DFT results

| formula | system | functional | remark | log10 of the uptake rate on Pt(111) over that on SiO2 (250 °C) |
|---|---|---|---|---|
| bare Pt(111) versus amorphous SiO2 with 4.1 OH per nm² | initial uptake of MoCl5 after the inhibitor bis(dimethylamino)dimethylsilane (100 Pa; a layer with a one-molecule gap in each cell wherever it stays), precursor at 10 Pa | transition-state theory on optB88-vdW//r2SCAN+rVV10 (no better than guessing on published processes) | r2SCAN+rVV10 missed its lab check on sticking probabilities; first steps on ideal surfaces, not a film's selectivity; one patch of a glass that a learned potential made; the slab has a lower form; this approach missed its lab check on selectivity; uptake on Pt(111) may be too high | 4.1 |